Calculated properties

Q: What does B3LYP-D4/C-PCM with no outer waters give for [Ti(C6H4O2)2(H2O)2] in aqueous solution (distorted octahedral, singlet, ligand bound by 4 phenolic O; ligand, in any protonation state: catecholate)?
A: The shortest bond length from Ti to the ligand's phenolic O is 1.893 Å, the longest bond length from Ti to the ligand's phenolic O is 1.944 Å, the shortest Ti–O(aqua) bond length is 2.130 Å and the longest Ti–water bond distance is 2.144 Å.